Task: estimate the r2SCAN+D3(BJ)-ATM result for Cu₅Ga in Cmmm.
Answer: density of states within about 0.2 eV of the Fermi level 0.307 states/eV per atom

Q: What does r2SCAN+SOC give for TiIrPdCu in F4̄3m?
A: The density of states within about 0.2 eV of the Fermi level is 0.306 states/eV per atom and the mean Fermi velocity is 3.825 10⁵ m/s.

Q: What does PBEsol give for SnSi₄Ge₂C in Pm?
A: The density of states within about 0.2 eV of the Fermi level is 0.136 states/eV per atom.

Task: estimate the rev-vdW-DF2 result for Mg₂ScPd₃ in P4/mmm (+3% uniaxial strain along [110], other dimensions held).
Answer: density of states within about 0.2 eV of the Fermi level 0.473 states/eV per atom, energy relative to the unstrained cell 7.914 meV/atom and uniaxial stress, positive in tension 4.758 GPa

Q: What does LDA give for MgNb₂Ni₃ in P4/mmm (-0.8% biaxial strain in the (001) plane)?
A: The density of states within about 0.2 eV of the Fermi level is 0.680 states/eV per atom.

Q: What does HSEsol give for BaMgAuAg in R3m?
A: The density of states within about 0.2 eV of the Fermi level is 0.438 states/eV per atom and the mean Fermi velocity is 7.102 10⁵ m/s.

Task: estimate the SCAN result for BaSrCu4 in P6/mmm.
Answer: density of states within about 0.2 eV of the Fermi level 0.427 states/eV per atom

Task: estimate the LDA (VWN) result for Mo₃Co in Pm3̄n (on the lattice of Mo3Al).
Answer: density of states within about 0.2 eV of the Fermi level 1.298 states/eV per atom, spin polarisation near the Fermi level -24.71 % and largest spin moment on one atom 0.932 μB